r²SCAN+rVV10//rev-vdW-DF2 predicts that H abstraction from CH3OH* forming CH3O* and H* on Mo(321) functionalized with 1.8 acac per nm² (1.67 nm² cell, acac: acetylacetonate) (remark: the same calculation in rev-vdW-DF2 missed its lab check on clean surfaces' barriers; the layer has a lower arrangement that the search missed; any barrier to entering the layer is left out) has a saddle-point energy with respect to the gaseous reactant of -0.93 eV.

RPBE//rev-vdW-DF2 gives the reaction Ir(C2H4)2(acac)* → Ir(CH3C(O)CC(CH3)O)(C2H4)2* + H* on Ir(111) precovered with 2.5 acac per nm² (1.61 nm² cell, acac: acetylacetonate) (remark: the barrier may be far too high, as the path may not begin at the reactant's lowest pose; any barrier to entering the layer is left out) a saddle-point energy with respect to the gaseous reactant of 4.97 eV.

RPBE//rev-vdW-DF2 gives the surface reaction Si3H8(ad) → SiH3SiHSiH3(ad) + H(ad) on the Si termination of C54-TiSi2(111) in the presence of 8.8 preadsorbed Br atoms per nm² (1.36 nm² cell) (remark: the layer has a lower arrangement that the search missed; the surface itself rearranges; counts from the reactant's rearranged layer; the top may be too high, as its layer is in a higher form than the reactant's; the search may have missed a lower arrangement of the layer; may include a further rebuilding of the surface; the layer is metastable) a saddle-point energy with respect to the gaseous reactant of 3.59 eV.

optB88-vdW//rev-vdW-DF2 predicts that the reaction Al(CH3)2Cl* → Al(CH3)Cl* + CH3* on Al/Ni-terminated NiAl(110) precovered with 7.5 CH3 per nm² (0.94 nm² cell) (remark: the same calculation in rev-vdW-DF2 missed its lab check on clean surfaces' barriers; the layer has a lower arrangement that the search missed; the barrier may be far too high, as the path may not begin at the reactant's lowest pose; the saddle has no imaginary mode on a rigid slab; the layer rearranges into a higher form than its reference, and a lower one may exist) has a saddle-point energy with respect to the gaseous reactant of 0.54 eV.